Simulation summary

Formula & Case & Method & Remark & IR band intensity per simulation cell (electric field along the surface normal) [km/mol] \\
\hline
Si(111), with one H on each top Si atom & band of the torsion of CH3 bonded to C (mixed with the Hf-N stretch of N bonded to two C and Hf; torsion of CH3 bonded to N; one mode per cell) at the reacting site after the step Si-H* + Hf(NEtMe)4 → Si-Hf(NEtMe)3* + HNEtMe, 1.2 nm² cell & DFT (PBEsol) & not checked against measurements; the product may have lower forms & 0.0 \\
α-cristobalite SiO2(101) with 4.9 single silanols per nm² & band of the Si-O stretch of OH bonded to Si (mixed with the motion of the slab's own bonds; 2 modes per cell) at the reacting site after the step Hf-O-H* + SiCl4 → Hf-O-SiCl3* + HCl (earlier: HfCl4 binds at O-H and loses Cl as HCl, then H2O replaces the grafted group's Cl with OH, releasing HCl (three times)), 1.6 nm² cell & DFT (PBEsol) & not checked against measurements; a dipole slope is far from the other methods'; the product may have lower forms & 220 \\